Q: What does ωB97X-D3(BJ) give for gaseous As(SH) (name: (sulfanyl)arsenic)?
A: The As–S distance is 2.194 Å.